First-principles data

Crystal  Space group  Theory  Incompressibility [GPa]
Na2Pt4Sb3  Cmce, #64  r²SCAN  103
MnZn5Zr6  Immm, #71  r²SCAN  120
SrV2(AsO4)2F2  P1  r2SCAN+U  65
Pd5Sr4Zn3  Pm, #6  r²SCAN  61
Bi5O7I  Ibca  r²SCAN  25
CSSc2  P63/mmc, #194  r²SCAN  134
ordered Sb2Te1.5Se1.5  Cm, #8  r2SCAN+rVV10  32
Sn5Se7  P21/m  r²SCAN  14
Al3GeW2  P1, #1  r²SCAN  181
Pd8GaGe2  Immm  r²SCAN  166
Sb5Sc6Te  C2/m, #12  r2SCAN+rVV10  73
AlDy3S6  Cmc21, #36  r²SCAN  72